Simulation summary

Within hybrid DFT (HSE06), a sheet of VMoO5 in P4/n (2 layers) is found to have a magnetization M of 0.1 μ_B/atom.
Within DFT (PBEsol), the (0 0 1) facet of HfVO4 in P21 (film thickness 9.9 Å) is found to have a magnetization M of 0.2 μ_B/atom.
Within DFT (PBEsol), the (010) surface of Mn2FeCo in Immm (3.9 Å film) (remark: doubtful) is found to have a magnetization M of 0.7 μ_B/atom.
The (0 0 1) facet of CoCrSi2 in P21 (film thickness 9.0 Å) was studied in DFT (r2SCAN), where its magnetization M equals 0.5 μ_B/atom.